When a free-standing (100) slab of tetragonal (P42/nmc) ZrO$_2$ with 8 cation layers (Miller indices referred to a 3.6 × 3.6 × 5.2 Å cell, 1 HCl adsorbed per 37 Å² surface cell on each side) is calculated with LDA on r²SCAN+rVV10 geometries (remark: not checked against measurements), the surface energy (mean of both faces, relative to the crystal and free HCl at 0 K) is 0.60 J/m2, the energy relative to the bulk monoclinic (P21/c) phase and free HCl at 0 K is 229.9 meV per cation and the energy of the crystal that it was cut from relative to the bulk monoclinic (P21/c) phase is 54.7 meV per cation.
When an N vacancy with added F near the interface of Al2O3 on GaN(0001) (1.5 Å from the Al$_2$O$_3$/Ga-face GaN(0001) interface (interface 1), on the GaN side) is calculated with HISS (remark: one site in one model; shallow levels aren't counted), the stable charge with the Fermi level at the VBM of GaN is 2 e and the stable charge with the Fermi level at the CBM of GaN is 0.00 e.
We ran optB88-vdW//rev-vdW-DF2 on the reaction AlH2Cl* → AlH2* + Cl* on Al/Ir-terminated IrAl(110) (remark: the same calculation in rev-vdW-DF2 missed its lab check; the top lies below the separated reactants or products) and found that its energy of the transition state relative to the gas-phase reactant is -2.62 eV.
We ran RPBE//rev-vdW-DF2 on the reaction 3 Al3Ti(s) + Ti(N(CH3)2)2Cl2(g) → 2/3 AlCl3(s) + 2 AlN(s) + 4 TiC(s) + 19/3 Al(s) + 6 H2(g) (remark: this method missed its lab check, putting depositions too far uphill) and found that its electronic reaction energy is -2.84 eV, its reaction free energy with each gas at 1 bar (200 °C) is -6.40 eV, its reaction free energy with each gas at 1 bar (300 °C) is -6.86 eV and its reaction free energy with each gas at 1 bar (400 °C) is -7.34 eV.
When an isolated pair of neutral N and Rh atoms (lowest electronic state found, relative to the separate atoms) is calculated with scalar-relativistic r²SCAN (remark: not checked against measurements), the interaction energy (0.15 Å apart) is 10327.8 eV, the interaction energy (0.2 Å apart) is 6065.8 eV, the interaction energy (0.25 Å apart) is 3803.6 eV, the interaction energy (0.3 Å apart) is 2482.2 eV, the interaction energy (0.35 Å apart) is 1685.3 eV and the interaction energy (0.4 Å apart) is 1188.2 eV.
When the bond scission of adsorbed SiHCl$_3$ that gives SiCl$_3$* and H* on ruthenium (0001) is calculated with harmonic transition-state theory on RPBE//rev-vdW-DF2 (remark: it probably has a faster way to split; the saddle is mainly another motion than the bond's breaking; the reactant is unbound in this method, so this means little), the log10 of the forward rate constant in s⁻¹ (200 °C) is 13.0, the log10 of the forward rate constant in s⁻¹ (300 °C) is 13.1 and the log10 of the forward rate constant in s⁻¹ (400 °C) is 13.1.
When anatase TiO2 with 1 C for Ti in 8 formula units (stress-free, space group P1) is calculated with r²SCAN+rVV10 (remark: not checked against measurements), the shortest lattice constant is 3.761 Å, the middle lattice constant is 3.819 Å, the longest lattice constant is 9.485 Å, the volume per formula unit is 34.05 Å³ and the largest displacement from an ideal site is 1.15 Å.
When the jump of one host Al atom into a neighboring Al vacancy in HfAl (space group Cmcm) (3.25 Å jump with fractional vector 1, 0, 0) is calculated with r²SCAN + a wind-force scattering model (remark: this method missed its lab check; its sign is often wrong in transition metals), the electron-wind coefficient K, the wind's effective charge times the resistivity (negative if pushed along the electron flow) (current along the jump) is 126 μΩ cm.
We ran r²SCAN-D4/SMD//B3LYP-D4 on F⁻-induced Si–Si bond scission in the silicon model cluster Si(SiH$_3$)F$_2$–SiH$_3$ in water (3 added explicit waters, c(etchant) = 1 mol/L, associative path instead of the lowest path located) (remark: this method missed its lab check; rough, as a constrained structure stands in for a saddle) and found that its Gibbs energy barrier at 25 °C (largest rise from the reactants or any minimum reached first) is 59.2 kJ/mol.
When the Si vacancy on the Rh/Si-terminated (101) surface of MnP-type RhSi (terminating atoms displaced, lowest energy found at the periodicity of the truncated bulk) is calculated with DFT-r2SCAN (remark: this method missed its lab check on pure metals' adatoms; uses lower magnetic states in which it wasn't relaxed), the migration barrier (along [010]) is 0.57 eV and the activation energy of diffusion, formation plus migration (along [010], stoichiometric crystal at 300 °C) is 1.44 eV.
We ran harmonic transition-state theory on optB88-vdW//rev-vdW-DF2 on the reaction Ni(iPr-amd)2* → Ni(CH3CH(CH3)NC(CH3)NC(CH3)CH3)(iPr-amd)* + H* on Ni-terminated δ-Ni2Si(100) (axes b < a < c) (iPr-amd: N,N'-diisopropylacetamidinate) (remark: the same calculation in rev-vdW-DF2 missed its lab check on barriers; the barrier may be too low, as DFT didn't follow the whole path) and found that its log10 of the forward rate constant in s⁻¹ (200 °C) is 3.7, its log10 of the forward rate constant in s⁻¹ (300 °C) is 5.2, its log10 of the forward rate constant in s⁻¹ (400 °C) is 6.3, its log10 of the backward rate constant in s⁻¹ (300 °C, per site at unit coverages) is -0.4 and its log10 of the reaction probability per collision from the gas (300 °C) is 0.0.
We ran r²SCAN+rVV10 on InEt3 adsorbed on bare amorphous InGaZnO4 (intact molecule, surface coverage 0.86 nm^-2) (remark: one small patch, and a learned potential made the glass; at best metastable, as a reacted form is lower in r2SCAN+rVV10) and found that its shortest bond from adsorbate C to surface Zn is 2.29 Å, its shortest bond from adsorbate In to surface O is 2.25 Å and its largest change in In-C bond length on adsorption is 0.128 Å.
When interstitial H near the interface of orthorhombic HfO2(100) on amorphous SiO2 (0.8 Å into the amorphous SiO2 from interface 2, bonded to 1 O at charge +1, bonded to 2 Hf at charge -1) is calculated with DFT-HSE06 (remark: one site in one model; one charge is only metastable; the H stays a proton, with its electrons on the stack's own atoms; this method missed its lab check), the transition level above valence band of orthorhombic HfO2 (+1/0) is 6.30 eV, the transition level below conduction band of orthorhombic HfO2 (+1/0) is -0.27 eV, the transition level above valence band of amorphous SiO2 (+1/0) is 6.73 eV and the transition level below conduction band of amorphous SiO2 (+1/0) is 0.74 eV.
When the reaction Mo((CH3)3CN)(NH)* → Mo((CH3)3CNH)N* on Mo/N-terminated β-Mo2N(001) is calculated with r²SCAN+rVV10//rev-vdW-DF2 (remark: the same calculation in rev-vdW-DF2 missed its lab check; the program warned about an electronic state), the activation barrier from the adsorbed reactant is 2.83 eV.
We ran DFT-r2SCAN on a nitrogen–nitrogen defect pair (N$_{\mathrm{i}}$–N$_{\mathrm{i}}$) in GaN (q = 0) (remark: such values missed their lab check) and found that its initial-state N 1s binding-energy shift from the perfect crystal (one atom 3.1 Å from the defect's centre, the lower in value of 2 sorts there) is -0.35 eV, its initial-state N 1s binding-energy shift from the perfect crystal (one atom 3.1 Å from the defect's centre, the higher in value of 2 sorts there) is 0.19 eV and its initial-state N 1s binding-energy shift from the perfect crystal (one atom 3.3 Å from the defect's centre) is -0.17 eV.
We ran harmonic transition-state theory on RPBE//rev-vdW-DF2 on the bond scission of adsorbed CH$_3$CHCHC that gives CH$_2$CHCHC* and H* on iridium (111) and found that its log10 of the forward rate constant in s⁻¹ (200 °C) is 4.9, its log10 of the forward rate constant in s⁻¹ (300 °C) is 6.3, its log10 of the forward rate constant in s⁻¹ (400 °C) is 7.3 and its log10 of the backward rate constant in s⁻¹ (300 °C, per site at unit coverages) is 5.4.
When the band of the wag of NH2 bonded to Hf and Si (the higher in wavenumber of 2 such; one mode per cell) at the reacting site after the step N-H* + HfCl4 → N-HfCl3* + HCl on NH$_2$-terminated α-cristobalite SiO$_2$(101) (4.9 NH$_2$/nm²) (1.6 nm² surface cell) is calculated with r²SCAN+rVV10 (remark: not checked against measurements; one of several forms of this termination; the product may have lower forms), the infrared intensity (per cell, field normal to the surface) is 43 km/mol.
When the fourth transition state in the aqueous cleavage of the Si-O bond of SiF3-OAs(OH)2 (a cluster model of arsenic-doped oxide) by water (3 further explicit waters, in pure water, associative path; at this point: Si-O breaks) is calculated with B3LYP-D4/C-PCM, the Si-O distance (bond to the leaving group) is 2.507 Å and the magnitude of the imaginary frequency is 43 cm-1.
When gaseous SnH3(SiH3)⁻ (doublet, anion of: trihydrido(silyl)tin) is calculated with ωB97X-D3(BJ) (remark: the ion is at best metastable), the highest Hirshfeld spin population on one lone H on the central Sn is 0.17 and the Hirshfeld spin population on the silyl ligand is 0.44.
When a freestanding HfO$_2$ membrane with (101) faces and 8 cation layers, derived from the polar oIII polymorph (Pca2_1) (polar axis along c, 3 O per surface replaced by 2 F each, per 36 Å² cell) is calculated with r²SCAN+rVV10 (remark: not checked against measurements; it may have no barrier to the lower form; only metastable), the mean bond length of F bound to 1 cation (at the polarization's negative face) is 1.87 Å, the mean Bader charge of F bound to 1 cation (at the polarization's negative face) is -0.64 e, the mean bond length of F bound to 2 cations (at the polarization's negative face) is 2.12 Å, the mean Bader charge of F bound to 2 cations (at the polarization's negative face) is -0.74 e, the mean bond length of O bound to 3 cations (at the polarization's negative face) is 2.08 Å and the mean Bader charge of O bound to 3 cations (at the polarization's negative face) is -1.29 e.
When a C atom (bonded to H and 2 C; the 3rd highest in binding energy of 3 such) of gaseous phenol (single molecule in vacuum) is calculated with RPBE ΔSCF on r²SCAN+rVV10 geometries, the core-level C 1s binding energy (from the vacuum level, calibrated to one measured line) is 289.94 eV and the core-level C 1s binding-energy shift (relative to C bonded to 4 H in gaseous CH4) is -0.90 eV.
When ZrO$_2$:Yb (Pca2₁, 12.5% cation-site substitution, 3.12% of O sites vacant for charge balance) (cell relaxed to zero stress, single Zr$_{28}$Yb$_4$O$_{62}$ SQS, lowest-energy polarization inversion path found with no imposed uniformity, 32 f.u.) is calculated with DFT-r2SCAN (remark: not checked against measurements), the switching barrier is 5.1 meV per formula unit.
When an extra Na atom in OSG (SiCOH) with a CH3:Si ratio of 1:3 (net charge +1, mean of per-cell minimum-energy sites) is calculated with DFT-r2SCAN (remark: this method missed its lab check; the glass is a bond-switching model), the distance from Na to its nearest atom is 2.33 Å.
When HfCl4 adsorbed on a full inhibitor layer of aniline (bound by aniline → C6H6N* + ½ H2; 3.9 per nm²), less one molecule per cell, on clean Cu(100) (surface cell area 1.01 nm²) is calculated with transition-state theory on optB88-vdW//r²SCAN+rVV10 (remark: not checked against measurements; the inhibitors move aside, over an unknown barrier; with estimated vibrations), the Arrhenius activation energy of molecular desorption (250 °C) is 1.77 eV, the log10 of the rate constant of molecular desorption in s⁻¹ (150 °C) is -4.4, the log10 of the rate constant of molecular desorption in s⁻¹ (250 °C) is -0.4 and the log10 of the rate constant of molecular desorption in s⁻¹ (350 °C) is 2.3.
We ran DFT-r2SCAN on a free-standing 1.82 nm thick (110) film of NiAl (space group Pm-3m) (9 atomic layers, with 8.6 O atoms/nm² adsorbed in an ordered layer on the top face, 300 K, current along [001]) (remark: not checked against measurements) and found that its ballistic conductance per width (Fermi level shifted by -0.2 eV) is 18.6 G₀/nm, its ballistic conductance per width (Fermi level shifted by -0.1 eV) is 20.0 G₀/nm, its ballistic conductance per width (Fermi level shifted by +0.1 eV) is 18.9 G₀/nm and its ballistic conductance per width (Fermi level shifted by +0.2 eV) is 18.3 G₀/nm.
When the gas-phase dissociative ionization e⁻ + HfCp2(OMe)2 → HfCp(OMe)2 + Cp⁺ + 2 e⁻ is calculated with PBE0-D3(BJ)//ωB97X-D3(BJ) (remark: not checked against measurements), the thermochemical threshold energy at 0 K is 11.76 eV.
We ran DFT-r2SCAN on an In atom (with a share of the trapped electrons; neighbours O at 2.15, 2.21, 2.21 and 2.56 Å; nearest metal Ga at 2.59 Å; 3.85 Å from the defect) at an O vacancy holding one H (charge -1; as H on metal; the missing O was bonded to 3 Ga; nearest metals Ga at 1.8 Å, Ga at 1.9 Å, Ga at 2.2 Å, Ga at 3.3 Å and Ga at 3.9 Å) in amorphous In-Ga oxide (In:Ga = 1:5) (remark: such values missed their lab check, which had only other elements; a learned potential made the glass; metals trap two of the electrons, and in HSE06 such forms are almost never as stable as charge +1; the sign means little, as η is near 1) and found that its quadrupole coupling C_Q of ¹¹⁵In is 424 MHz and its field-gradient asymmetry η is 0.90.
We ran DFT-r2SCAN on an oxygen–vacancy defect pair (O$_{\mathrm{N}}$–V$_{\mathrm{Al}}$) in AlN (ground-state configuration in each charge state) (remark: not checked against measurements) and found that its lowest principal value of the elastic dipole (positive if it expands the crystal) (charge -1, Fermi level at the valence band top) is -3.9 eV, its middle principal value of the elastic dipole (positive if it expands the crystal) (charge -1, Fermi level at the valence band top) is 4.8 eV and its highest principal value of the elastic dipole (positive if it expands the crystal) (charge -1, Fermi level at the valence band top) is 9.6 eV.
We ran HSE06 on r²SCAN geometries on Ca dissolved interstitially in amorphous silicon nitride SiN:H with 20% H (averaged over the lowest-energy site in each cell) (remark: not checked against measurements; the glass is a bond-switching model; the guest binds to a flaw of the glass in some cells; a charge between them is left out, as it didn't stay on the guest) and found that its transition level above valence band (+2/0) is 2.41 eV.
We ran r²SCAN-D4//PBE0-D3(BJ) on the gas-phase reaction SnCl4 + HF → SnFCl3 + HCl (remark: not checked against measurements) and found that its reaction enthalpy at 298 K is 25.0 kJ/mol.
We ran r²SCAN+rVV10 on AlMe3 adsorbed on hydroxylated α-Al2O3(0001), with 5.1 terminal OH and 5.1 bridging OH per nm² (coverage 0.73 per nm², intact) (remark: not checked against measurements; counts from the monomer, though the vapour can be largely dimers) and found that its adsorption energy (negative if bound) is -1.47 eV.
When an O vacancy holding one H (charge 0; as H on metal; the missing O was bonded to 1 In and 2 Zn; nearest metals Zn at 1.8 Å, Zn at 2.0 Å, In at 2.1 Å, In at 3.2 Å and Zn at 3.3 Å) in amorphous In-Zn oxide (In:Zn = 1:2) is calculated with DFT-r2SCAN (remark: not checked against measurements; a learned potential made the glass; it may ionize in a larger cell; this form is never the stable one in HSE06), the standard deviation of the whole ESR pattern from In, Ga and H hyperfine splittings is 276.1 mT, the standard deviation of the whole ESR pattern from In, Ga and H hyperfine splittings (without the nucleus that adds most) is 142.3 mT and the participation ratio of the spin (as a share of a cell of about 160 atoms) is 0.086.